Formula & Symmetry & System & Functional & Remark & Result \\
\hline
Mg2VRh5B2 & P4/mbm, #127 & neutral v_{Rh} defect (14-fold site), calculated in a cell of 40 atoms & r²SCAN & doubtful: a label or description may not fit the structure that was computed & average DOS within approximately ±0.4 eV of the Fermi level 0.361 states/eV per atom; electron spin polarization in an energy window around E_F 27.19 %; M_tot per cell 3.622 μB; largest on-site spin moment 1.129 μB \\
Ti2ZnAl & P4/mmm, #123 & neutral V_{Al} defect, calculated in a cell of 32 atoms & r2SCAN+D3(BJ) & - & average DOS within approximately ±0.4 eV of the Fermi level 0.908 states/eV per atom \\
CuInCrS4 & Imma, #74 & - & HISS & - & average DOS within approximately ±0.4 eV of the Fermi level 0.057 states/eV per atom; electron spin polarization in an energy window around E_F 62.95 %; largest on-site spin moment 2.987 μB \\
Zr3Zn3N & Fd-3m, #227 & P_{N} defect, 1 out of 4 & r²SCAN & doubtful: the average over energy may be far from the value at the Fermi level itself, and can even change the other way & average DOS within approximately ±0.4 eV of the Fermi level 0.587 states/eV per atom \\
Ag2In6Sn & Cm, #8 & - & r²SCAN & - & average DOS within approximately ±0.4 eV of the Fermi level 0.395 states/eV per atom \\
NbMoS2Se2 & - & Te_{S} defect (next to 1 Mo and 2 Nb) in a sheet, 1 out of 12 & HSEsol & - & average DOS within approximately ±0.4 eV of the Fermi level 0.267 states/eV per atom \\
Zr3GeSi & C2/m, #12 & - & r2SCAN+SOC & - & average DOS within approximately ±0.4 eV of the Fermi level 0.684 states/eV per atom \\
RhCu2Al4 & Cmmm, #65 & - & mBEEF & - & average DOS within approximately ±0.4 eV of the Fermi level 0.229 states/eV per atom \\
Zr4MoIr3 & I4/mmm, #139 & - & r2SCAN+D3(BJ)-ATM & - & average DOS within approximately ±0.4 eV of the Fermi level 0.437 states/eV per atom \\
gamma'-MoC & - & - & PBEsol & - & average DOS within approximately ±0.4 eV of the Fermi level 0.398 states/eV per atom \\
HfCu2Al & P63/mmc & neutral Cu interstitial, 32-atom cell & TM & - & average DOS within approximately ±0.4 eV of the Fermi level 0.344 states/eV per atom \\
SrPuO4 & R-3m, #166 & neutral V_{O} defect (10-fold site), calculated in a cell of 24 atoms & r²SCAN & doubtful & average DOS within approximately ±0.4 eV of the Fermi level 0.235 states/eV per atom; electron spin polarization in an energy window around E_F 100 % \\
Ru2Al3 & I4/mmm & As substituting for Ru, 25% As & vdW-DF & - & average DOS within approximately ±0.4 eV of the Fermi level 0.259 states/eV per atom \\
TaMoC2 & P-3m1, #164 & neutral V_{Mo} defect, calculated in a cell of 36 atoms & PBEsol & - & average DOS within approximately ±0.4 eV of the Fermi level 0.563 states/eV per atom \\
Tb2CoGa8 & P4/mmm, #123 & - & HSE06 & not the ground state & average DOS within approximately ±0.4 eV of the Fermi level 0.281 states/eV per atom; electron spin polarization in an energy window around E_F -1.62 %; largest on-site spin moment 6.079 μB \\
Hf3TiAl8 & R3m, #160 & - & OFR2 & - & average DOS within approximately ±0.4 eV of the Fermi level 0.390 states/eV per atom \\